DFT results

| Crystal | System | Theory | Remark | Average length of the stretching bonds [Å] |
|---|---|---|---|---|
| Si(001)-(2×1):H surface (termination intact outside the sites involved) | band of the Si-Cl stretch of Cl bonded to Si (one mode per cell) at the reacting site after the step SiH2Cl2(g) → SiH2Cl* + Cl* (at neighbouring atoms of two dimers in one row (bare Ge and bare Ge)), 2.4 nm² surface cell | rev-vdW-DF2 | the product may have lower forms | 2.067 |
| amorphous SiO2 with 4.1 OH per nm² | band of the Si-H stretch of SiH3 bonded to O (the higher in wavenumber of 2 such; one mode per cell) at the reacting site before the step O-H* + O-SiH3* → (O)2SiH2* + H2 (earlier: SiH3(NiPr2) binds at O-H and loses NiPr2 as HNiPr2), 1.5 nm² cell | rev-vdW-DF2 | one small patch, and a learned potential made the glass | 1.489 |